Within DFT (LDA), the Zr_{In} defect (site 1 of 2) in ε-InSe (site fraction 1/16) (remark: doubtful: the moment doesn't fit the electron count, so bands are partly filled on this k-mesh) is found to have a total spin magnetic moment of the cell of 0.767 μ_B and a maximum spin magnetic moment on a single atom of 0.513 μ_B.
Within DFT (r2SCAN), the (11-20) face of Hf3NbN4 (space group R-3m, No. 166) (6.3 Å thick film) is found to have a γ_surf of 2.71 J/m².